First-principles data

According to DFT (LDA), Rb₃CsI₄ (Pm3̄m, cubic) has an electron effective mass of 0.30 electron masses.
According to DFT-PBEsol, cubic SrF2 (Fm-3m) (at 5 GPa) has an electron effective mass of 0.51 electron masses.
As measured, unstrained ZnS (zincblende, F-43m) has an electron mass of 0.34 m_e (average mass at zone centre). At the DFT-PBEsol level, zinc-blende ZnS (F-43m) (+1.6% biaxial strain in the (001) plane) shows an electron effective mass of 0.17 electron masses.
At the rSCAN level, TiSiC2 (P-4m2) shows an electron effective mass of 0.52 electron masses.